RhCoPt2 (C2/m), +2% uniaxial strain along [001], other dimensions held | SevenNet-l3i5 (machine-learned potential) | energy relative to the unstrained cell 6.737 meV/atom | uniaxial stress, positive in tension 7.210 GPa
Ti2Mo2CN (Imm2), -0.8% biaxial strain in the (100) plane | PET-OMat-S (machine-learned potential) | energy relative to the unstrained cell 2.127 meV/atom | mean in-plane stress, positive in tension -3.330 GPa
GaAlAsSb (P3m1), +1% uniaxial strain along [1-100] | r2SCAN meta-GGA | energy relative to the unstrained cell 0.814 meV/atom | uniaxial stress, positive in tension 0.973 GPa
InCu7O4 (C2/m), +0.75% biaxial strain in the (001) plane | GGA-PBE | energy relative to the unstrained cell 0.052 meV/atom | mean in-plane stress, positive in tension 0.273 GPa